PBE0 run on monoclinic HfO2 (space group P21/c), S on O's site next to W on Hf's site (remark: S_O–W_Hf(+6) may not be converged; the host may rearrange around S_O–W_Hf(+6); a level of S_O–W_Hf may be missing) finished: binding energy (positive if they attract) (S_O(+4) + W_Hf(+2) → S_O–W_Hf(+6)) = -1.33 eV